{"compound": "CrB-type HfAl", "method": "rev-vdW-DF2", "ΔH_f(298 K), harmonic approximation [eV per atom]": -0.397}
{"compound": "tetragonal ruthenium dioxide", "space_group": "P42/mnm", "method": "optB88-vdW//rev-vdW-DF2", "remark": "not checked against measurements; open d shells are described poorly without a U", "ΔH_f(298 K) from Ru(s) and O2(g, 1 bar), harmonic approximation [eV per atom]": -1.250}